Simulation summary

Formula  Space group  Theory  Theoretical bandgap [eV]
ordered Y₂Se₀.₅S₂.₅  Immm, no. 71  HSE06 hybrid DFT  1.22
IrIn5  I4/mcm  r2SCAN meta-GGA  0.00
LaNiPoO₆  C2, no. 5  HSE06 hybrid DFT  2.54
KPdNp2S4  Cmcm  r2SCAN meta-GGA  0.00
Ba₂Au₃Al₄Ge  P-4m2, no. 115  r2SCAN meta-GGA  0.00
FeV₂O₆  C2/c, no. 15  HSE06 hybrid DFT  1.83
Y₈PtTe₄S₃  R-3m, no. 166  HSE06 hybrid DFT  0.00
RbGeSbO₅  Pna2₁, no. 33  HSE06 hybrid DFT  4.31
SrMo2H8  Cm  HSE06 hybrid DFT  0.00
AuCN  P6mm, no. 183  HSE06 hybrid DFT  1.53
HgNi₂Br₆  P-31m, no. 162  r²SCAN+U+rVV10  2.51
C₈H₉NO₂  P2₁/c, no. 14  HSE06 hybrid DFT  3.83